Computed values

According to r2SCAN on r2SCAN+rVV10 geometries, a surface Si atom (bonded to 3 O, and to F of the adsorbate; 1.2 Å below the adsorbate-free surface's top heavy atom) beside reacted F2 (split into 2 × F (on Si)) on dehydrated a-SiO$_2$ (strained, exposed Si sites, 1.4 free OH nm⁻²) (adsorbate coverage of 0.69 per nm²) (remark: one small patch, and a learned potential made the glass; the surface is metastable, as it has a lower form; other products may be lower) has a Bader charge of Si (ground state) of 3.22 e and a Bader charge of Si (with the core hole, counting its charge) of 3.48 e.
At the LAK on r2SCAN geometries level, an H atom (neighbours Zn at 1.79 Å (which has 4 O), In at 2.43 Å (5 O); nearest O at 2.14 and 2.25 Å) with the most spin in its sphere at interstitial H (charge 0; as H on metal; nearest metals Zn at 1.8 Å, In at 2.4 Å, Zn at 2.5 Å, In at 2.9 Å and Ga at 3.2 Å) in low-density amorphous InGaZnO$_4$ (5.53 g/cm³) (remark: a learned potential made the glass; this form is never the stable one in HSE06) shows a net s spin on the atom (in its PAW sphere) of 0.262 electrons.
According to RPBE//rev-vdW-DF2, the reaction Ru(C2H5)Cp(CO)2* → Ru(C2H4)Cp(CO)2* + H* on Ru(10-15) has an activation barrier from the adsorbed reactant of 1.22 eV and an energy of the transition state relative to the gas-phase reactant of 0.53 eV.
At the DD-r2SCAN level, interstitial N in monoclinic HfO2 (P21/c) (net spin 0 μB at charge +3 and 1 μB at charge +2) (remark: such values missed their lab check) shows an emission width at 0 K (electron capture at charge +3) of 0.62 eV.
At the transition-state theory on RPBE//r2SCAN+rVV10 level, the etch step (*Si)2(*SiBr)SiBr + HBr(g) → (*Si)2SiBr2 + *SiHBr (HBr breaking the Si-Si dimer bond) on Si(100)-(2×1), with one Br on each dimer atom (1.18 nm² cell) (remark: r2SCAN+rVV10 missed its lab check on barriers) shows a log10 of the rate of crossing the barrier in s⁻¹ (from the gas at 1 Torr, per free site, 25 °C) of -43.7, a log10 of the rate of crossing the barrier in s⁻¹ (from the gas at 1 Torr, per free site, 250 °C) of -23.9 and a log10 of the rate of crossing the barrier in s⁻¹ (from the gas at 1 Torr, per free site, 600 °C) of -13.2.
According to harmonic transition-state theory on rev-vdW-DF2, the surface reaction MoO$_2$F$_2$(ads) + B(ads) → MoO$_2$F(ads) + BF(ads) on Mo(110) (remark: this method missed its lab check on barriers; the barrier may be too low, as DFT didn't follow the whole path) has a log10 of the backward rate constant in s⁻¹ (300 °C, per site at unit coverages) of 2.4.